Simulation summary

1. low-density non-crystalline InGaZnO4 (mass density 4.75 g/cm³), Zn atom (bonded to 4 O; 3.32 Å from the defect) at an O vacancy (charge +2; the missing O was bonded to 2 In and 2 Zn; nearest metals Zn at 1.9 Å, Zn at 2.3 Å, In at 2.3 Å, In at 3.0 Å and Zn at 3.3 Å): HSE06 on r²SCAN geometries (remark: such values missed their lab check; a learned potential made the glass; the structure isn't a minimum in HSE06; includes a lasting rearrangement of the glass) quadrupole coupling C_Q of ⁶⁷Zn 47.9 MHz
2. an isolated pair of neutral V and Fe atoms, lowest electronic state found, head-on collision, by centre-of-mass energy: scalar-relativistic LDA (remark: not checked against measurements) distance of closest approach (at 1 eV) 1.300 Å, distance of closest approach (at 3 eV) 1.266 Å, distance of closest approach (at 10 eV) 1.185 Å, distance of closest approach (at 30 eV) 1.058 Å, distance of closest approach (at 100 eV) 0.868 Å, distance of closest approach (at 300 eV) 0.685 Å
3. β-Si3N4(0001) functionalized with NH2 at 6.0/nm² and NH at 6.0/nm², band of the N-H stretch of weakly hydrogen-bonded NH bonded to two Si (2 modes per cell) at the reacting site before the step N-H* + MoF6 → N-MoF5* + HF, 1.5 nm² cell: rev-vdW-DF2 (remark: not checked against measurements) infrared intensity (per cell, field normal to the surface) 25 km/mol
4. amorphous HfO2 surface with an OH density of 6.7 nm⁻², reaction [C4H9S]* + Hf(NEtMe)4 → NEtMe* + [C4H9S]Hf(NEtMe)3 (Hf(NEtMe)4 = tetrakis(ethylmethylamido)hafnium) at a full inhibitor layer of butanethiol (bound by BuSH + OH* → C4H9S* + H2O; 3.3 per nm²), less one molecule per cell,, 1.19 nm² cell, gas at 10 Pa: transition-state theory on r²SCAN+rVV10 (remark: not checked against measurements; an unconfirmed saddle; one patch of a glass that a learned potential made; the separated products may be too high; with estimated vibrations) log10 of the net rate per site in s⁻¹, ignoring competing reactions (150 °C) -13.9, log10 of the net rate per site in s⁻¹, ignoring competing reactions (250 °C) -10.9, log10 of the net rate per site in s⁻¹, ignoring competing reactions (350 °C) -9.3